Simulation summary

WC gives KNbO3 in Amm2 (remark: doubtful) a hole eff. mass (directional harmonic avg.) of 1.631 m_0.
OFR2 predicts that orthorhombic ZnSnAsP in I2_12_12_1, no. 24 (+3.6% uniaxial strain along [100], other dimensions held) (remark: doubtful: the gap is so narrow that the bands may be inverted) has a hole eff. mass (directional harmonic avg.) of 0.070 m_0.